First-principles data

Zr9Pt11 (I4/m, No. 87), r2SCAN-relaxed structure by HSE06 + Boltzmann transport with a constant mean free path (remark: the same calculation in r2SCAN missed its lab check; the mean Hall coefficient's sign depends on the scattering that is assumed) -> low-field ordinary Hall constant at 295 K for a field applied along the a direction (positive if hole-like) 0.654 ×10⁻¹⁰ m³/C, low-field ordinary Hall coefficient R_H at 295 K for B ∥ c 7.65 ×10⁻¹⁰ m³/C, direction-averaged ordinary low-field Hall coefficient R_H at 295 K (negative for electrons) 2.98 ×10⁻¹⁰ m³/C
Lu3Cu4Ge4 (Immm, No. 71), structure optimized with r2SCAN, axes chosen so that c > b > a by HSE06 + Boltzmann transport with a constant relaxation time (remark: the same calculation in r2SCAN missed its lab check on Hall coefficients for a constant mean free path; a component's sign depends on the scattering that is assumed; so anisotropic that a polycrystal's value can lie far from the mean) -> low-field ordinary Hall constant at 295 K for a field applied along the a direction (positive if hole-like) 6.29 ×10⁻¹⁰ m³/C, ordinary R_H (B ∥ b, B → 0, 295 K) 1.10 ×10⁻¹⁰ m³/C, low-field ordinary Hall coefficient R_H at 295 K for B ∥ c 9.39 ×10⁻¹⁰ m³/C, direction-averaged ordinary low-field Hall coefficient R_H at 295 K (negative for electrons) 5.59 ×10⁻¹⁰ m³/C
HfNiGe (Pnma, No. 62), r²SCAN geometry, b < a < c setting by LAK + Boltzmann transport with a constant mean free path (remark: the same calculation in r2SCAN missed its lab check; so anisotropic that a polycrystal's value can lie far from the mean) -> low-field ordinary Hall constant at 295 K for a field applied along the a direction (positive if hole-like) -182 ×10⁻¹⁰ m³/C, ordinary R_H (B ∥ b, B → 0, 295 K) 17.7 ×10⁻¹⁰ m³/C, low-field ordinary Hall coefficient R_H at 295 K for B ∥ c 110 ×10⁻¹⁰ m³/C, direction-averaged ordinary low-field Hall coefficient R_H at 295 K (negative for electrons) -18.1 ×10⁻¹⁰ m³/C
Nb2CS2 (R-3m, No. 166), r2SCAN-relaxed structure by LAK + Boltzmann transport with a constant relaxation time (remark: the same calculation in r2SCAN missed its lab check on Hall coefficients for a constant mean free path; without dispersion, so weakly bound layers or chains may lie too far apart; the mean Hall coefficient's sign depends on the scattering that is assumed; so anisotropic that a polycrystal's value can lie far from the mean) -> low-field ordinary Hall constant at 295 K for a field applied along the a direction (positive if hole-like) 2.18 ×10⁻¹⁰ m³/C, low-field ordinary Hall coefficient R_H at 295 K for B ∥ c -2.03 ×10⁻¹⁰ m³/C, direction-averaged ordinary low-field Hall coefficient R_H at 295 K (negative for electrons) 0.775 ×10⁻¹⁰ m³/C
Zr5SiSb3 (P63/mcm), r2SCAN structure by HSE06 + Boltzmann transport with a constant mean free path (remark: the same calculation in r2SCAN missed its lab check) -> low-field ordinary Hall constant at 295 K for a field applied along the a direction (positive if hole-like) -22.6 ×10⁻¹⁰ m³/C, low-field ordinary Hall coefficient R_H at 295 K for B ∥ c -5.70 ×10⁻¹⁰ m³/C, direction-averaged ordinary low-field Hall coefficient R_H at 295 K (negative for electrons) -17.0 ×10⁻¹⁰ m³/C
Mg2Cu3Si (P63/mmc, No. 194), r2SCAN-relaxed structure by PBEsol + Boltzmann transport with a constant mean free path (remark: the same calculation in r2SCAN missed its lab check; so anisotropic that a polycrystal's value can lie far from the mean) -> low-field ordinary Hall constant at 295 K for a field applied along the a direction (positive if hole-like) 1.31 ×10⁻¹⁰ m³/C, low-field ordinary Hall coefficient R_H at 295 K for B ∥ c 1.23 ×10⁻¹⁰ m³/C, direction-averaged ordinary low-field Hall coefficient R_H at 295 K (negative for electrons) 1.28 ×10⁻¹⁰ m³/C
ScCuSi (Pnma, No. 62), r²SCAN geometry, b < a < c setting by r²SCAN + Boltzmann transport with a constant relaxation time (remark: this method missed its lab check on Hall coefficients for a constant mean free path) -> low-field ordinary Hall constant at 295 K for a field applied along the a direction (positive if hole-like) 8.22 ×10⁻¹⁰ m³/C, ordinary R_H (B ∥ b, B → 0, 295 K) -2.71 ×10⁻¹⁰ m³/C, low-field ordinary Hall coefficient R_H at 295 K for B ∥ c 15.0 ×10⁻¹⁰ m³/C, direction-averaged ordinary low-field Hall coefficient R_H at 295 K (negative for electrons) 6.83 ×10⁻¹⁰ m³/C
ψ-Au3In2, r2SCAN-relaxed structure by r²SCAN+SOC + Boltzmann transport with a constant relaxation time (remark: the same calculation in r2SCAN missed its lab check on Hall coefficients for a constant mean free path; the lattice has imaginary phonons at 295 K in one or more functionals) -> low-field ordinary Hall constant at 295 K for a field applied along the a direction (positive if hole-like) 1.07 ×10⁻¹⁰ m³/C, low-field ordinary Hall coefficient R_H at 295 K for B ∥ c 1.14 ×10⁻¹⁰ m³/C, direction-averaged ordinary low-field Hall coefficient R_H at 295 K (negative for electrons) 1.10 ×10⁻¹⁰ m³/C